Pd2OF2 in I41/amd, #141, mobile holes (h⁺) by HSE06+SOC (remark: The holes are so heavy that they may hop rather than move in bands, which the calculation assumes) → highest power factor over relaxation time (300 K) 17 ×10¹⁰ W/(m K² s), highest power factor over relaxation time (600 K) 25 ×10¹⁰ W/(m K² s), highest power factor over relaxation time (900 K) 25 ×10¹⁰ W/(m K² s)
Zr2NiIr in Pmn21 by r2SCAN → field gradient Vzz (Ir) 22.0 ×10²¹ V/m², field gradient's asymmetry (Ir) 0.64